According to r2SCAN, CuAlTe2 in P-3m1 has a crystallographic density Dx of 4.96 g cm⁻³, an E_hull (compound itself excluded from the hull) of 117 meV atom⁻¹ and an E_coh of 3.31 eV per atom. In experiments on CuAlTe2 (chalcopyrite, I-42d), the density is 5.5 g/cm³.